m-HfO2, Si–Y defect pair (Si_{Hf}–Y_{Hf}), charge 0, spin 1/2, about C1 symmetry, nucleus: Hf with 7 O at 2.01 to 2.27 Å, 2.12 Å from the atom with the most spin
functional: DD-PBE0 on HSE06 geometries
remark: a lower, rearranged state exists
spin-up minus spin-down electron count in the atom's Voronoi cell: -0.015 electrons

4H-CSi, interstitial Ir, 4H polytype, charge +2, spin 1/2, about Cs symmetry, nucleus: Si with 4 C at 1.87 to 1.88 Å, 3.76 Å from the atom with the most spin
functional: HSE06
remark: this charge is never the stable one; sensitive to the k-mesh
spin-up minus spin-down electron count in the atom's Voronoi cell: 0.022 electrons
Ns↑ − Ns↓ in the atom's PAW sphere: 0.002 electrons
p-orbital spin population in the atom's PAW sphere: 0.004 electrons
d-orbital spin population in the atom's PAW sphere: 0.005 electrons

diamond cubic Si (Fd-3m), Pt on Si's site next to Sb on Si's site, charge 0, spin 1/2, about Cs symmetry, nucleus: Si with 4 Si at 2.35 to 2.37 Å, 3.85 Å from the atom with the most spin, mean of 2 alike
functional: DD-PBE0 on HSE06 geometries
spin-up minus spin-down electron count in the atom's Voronoi cell: 0.043 electrons

rutile SnO2 (P42/mnm), Al on Sn's site next to N on O's site, charge -1, spin 1/2, about C2v symmetry, nucleus: Sn with 6 O at 2.04 to 2.07 Å, 4.78 Å from the atom with the most spin
functional: DD-PBE0 on HSE06 geometries
spin-up minus spin-down electron count in the atom's Voronoi cell: -0.001 electrons

zinc-blende GaAs (F-43m), Ga on As's site next to a vacancy of As, charge +2, spin 1/2, about Cs symmetry, nucleus: Ga with 1 Ga at 2.45 Å and 3 As at 2.47 to 2.50 Å, 2.45 Å from the atom with the most spin
functional: HSE06
remark: probably depends on the cell's size
spin-up minus spin-down electron count in the atom's Voronoi cell: 0.003 electrons
Ns↑ − Ns↓ in the atom's PAW sphere: -0.003 electrons
p-orbital spin population in the atom's PAW sphere: -0.003 electrons
d-orbital spin population in the atom's PAW sphere: 0.005 electrons

zinc blende GeSi (F-43m), interstitial Mn, an ordered alloy, charge +1, spin 2, about C3v symmetry, nucleus: Mn with 4 Si at 2.40 to 2.52 Å and 6 Ge at 2.81 to 2.83 Å, part of the defect and with the most spin
functional: DD-PBE0 on HSE06 geometries
spin-up minus spin-down electron count in the atom's Voronoi cell: 3.515 electrons

Ge-I, Bi–vacancy defect pair (Bi_{Ge}–V_{Ge}), at the measured lattice, charge -2, spin 1/2, about Cs symmetry, nucleus: Ge with 4 Ge at 2.45 to 2.48 Å, 4.26 Å from the atom with the most spin, mean of 2 alike
functional: DD-PBE0 on HSE06 geometries
remark: probably depends on the cell's size; sensitive to the k-mesh
spin-up minus spin-down electron count in the atom's Voronoi cell: 0.029 electrons

cubic GaP, Sn substituting for P, charge +1, spin 1, about C3v symmetry, nucleus: P with 4 Ga at 2.35 to 2.36 Å, 7.72 Å from the atom with the most spin, mean of 6 alike
functional: HSE06
remark: the ground state is unsure
spin-up minus spin-down electron count in the atom's Voronoi cell: 0.021 electrons
Ns↑ − Ns↓ in the atom's PAW sphere: 0.001 electrons
p-orbital spin population in the atom's PAW sphere: 0.014 electrons

monoclinic ZrO2 (P21/c), N on O's site next to Ti on Zr's site, charge +2, spin 1/2, on the O site with 3 Zr at a mean 2.09 Å, about C1 symmetry, nucleus: Ti with 6 O at 1.92 to 2.28 Å and 1 N at 2.02 Å, part of the defect, 2.02 Å from the atom with the most spin
functional: HSE06
spin-up minus spin-down electron count in the atom's Voronoi cell: -0.037 electrons
Ns↑ − Ns↓ in the atom's PAW sphere: -0.001 electrons
p-orbital spin population in the atom's PAW sphere: -0.002 electrons
d-orbital spin population in the atom's PAW sphere: -0.039 electrons

HfO4Zr (Pc), F–Ti defect pair (F_{O}–Ti_{Hf}), polar orthorhombic phase, Hf and Zr in alternate (001) planes, charge 0, spin 1/2, on the O site with 2 Hf and 1 Zr at a mean 2.11 Å, about C1 symmetry, nucleus: Zr with 7 O at 2.04 to 2.25 Å, 3.35 Å from the atom with the most spin
functional: PBEsol on HSE06 geometries
spin-up minus spin-down electron count in the atom's Voronoi cell: 0.013 electrons

A-type La2O3, N–Si defect pair (N_{O}–Si_{La}), charge +3, spin 1/2, on the O site with 4 La at a mean 2.39 Å, about C1 symmetry, nucleus: La with 6 O at 2.30 to 2.71 Å and 1 N at 2.71 Å, 2.71 Å from the atom with the most spin
functional: DD-PBE0 on HSE06 geometries
spin-up minus spin-down electron count in the atom's Voronoi cell: 0.002 electrons

zinc-blende InP (F-43m), In on P's site, charge 0, spin 1, about C3v symmetry, nucleus: In with 4 P at 2.55 to 2.56 Å, 6.48 Å from the atom with the most spin, mean of 6 alike
functional: DD-PBE0 on HSE06 geometries
spin-up minus spin-down electron count in the atom's Voronoi cell: 0.014 electrons